Calculated properties

Calculations on the (110) cubic double perovskite SFMO surface with DFT-r2SCAN yield a surface energy γ of 1.12 J/m2.

Calculations on a neutral V_O center in Ba2LaCu2TaO9 (P4/mmm, #123) (O-rich) with DFT-r2SCAN yield an E_f of -0.17 eV.

With r2SCAN+rVV10, we obtain for Rb2CdSnTe4 (I-42m) a B0 of 20 GPa.

With the study of doping limits (r2SCAN+rVV10, against HSE06's band edges), we obtain for LaZnPO (P4/nmm, #129) a lowest Fermi level attainable by p-type doping, referenced to the VBM of 0.06 eV and an E_CBM − E_pin for n-type doping of 0.00 eV.

Calculations on LuNiSi2 (Cmcm, #63) with DFT-r2SCAN yield a formation energy of -0.81 eV per atom.

Calculations on PbNi6O7 (P4/nmm) with r2SCAN+U yield a maximum local magnetic moment of 1.66 μB, a volume magnetization μ0M of 0.00 T and an energy of the lowest non-ferromagnetic order relative to the ferromagnetic state of -104 meV per magnetic atom.

Calculations on Cs2TlBiSe3 (P2_13, #198) with r2SCAN+rVV10 yield a G-modulus of 6 GPa and a Young's modulus (Y) of 17 GPa.

With DFT-r2SCAN, we obtain for dilute-limit Cu incorporation in Nb4CN3 (P-6m2, #187) a copper heat of solution of 2.43 eV, a dissolution energy of copper at saturation of 2.43 eV, a Cu solute misfit volume ΔV of -1.5 Å³ and a ΔH_sol(saturation) − ΔH_sol(elemental reference) of 0.00 eV.

With DFT-HSE06, we obtain for RbLi4AsI2 (P4/mmm, #123) a computed bandgap of 2.37 eV.

With DFT-r2SCAN, we obtain for ZrCo3B2 (R-3m) a computed bandgap of 0.00 eV.

With DFT-r2SCAN, we obtain for HfZrTiN3 (P3_112, #151) a volume of 11.2 Å3/atom.

With DFT-r2SCAN, we obtain for the (0001) zinc metagermanate surface (P3_112, #151) an ionization potential of 6.69 eV.

With DFT-r2SCAN, we obtain for the (11-20) In4Se3S surface (P6_3mc, #186) a CH4 adsorption energy ΔE_ads in the molecular state from r2SCAN of -0.16 eV.

With DFT-r2SCAN, we obtain for Heusler ScAu2Al (remark: with spin-orbit coupling) an energy relative to the most stable decomposition products of 41 meV atom⁻¹.

Calculations on La3NTe (Pnma, #62) with r2SCAN+rVV10 yield a formation energy of -1.37 eV per atom.

With DFT-r2SCAN, we obtain for V8GeSi9As6 (P4mm, #99) a formation energy of -0.42 eV per atom.

Calculations on YCuOTe (P4/nmm, #129) with DFT-HSE06 yield a formation energy of -2.02 eV per atom.

Calculations on Rb2MgSb4O12 (R-3, #148) with r2SCAN+rVV10 yield a G-modulus of 50 GPa and a Young's modulus (Y) of 128 GPa.

Experiment gives La2O3 (P-3m1) a formation enthalpy of -428.5 kcal/mol (298 K). With r2SCAN+rVV10, we obtain for lanthanum oxide (P6_3mc, #186) a formation energy of -3.62 eV per atom.

With r2SCAN+rVV10, we obtain for BaAg2GeS4 (I222, #23) (elements: metals) a lowest formation energy of an AB + BA antisite defect pair of 1.38 eV.

Calculations on Cu3HgTeI3 (R3m, #160) with DFT-HSE06 yield a computed minimum direct band gap of 1.16 eV and a computed band-gap energy (incl. SOC) of 0.92 eV.

With DFT-r2SCAN, we obtain for the (112) HfTi4N5 surface (I4/mmm, #139) a surface energy γ of 1.72 J/m2.

Calculations on FePt4 (I4/m, #87) with DFT-r2SCAN yield a G-modulus of 76 GPa and a Young's modulus (Y) of 208 GPa.

With DFT-r2SCAN, we obtain for Al3RuO6 (P2, #3) a magnetization M of 0.00 μ_B/atom.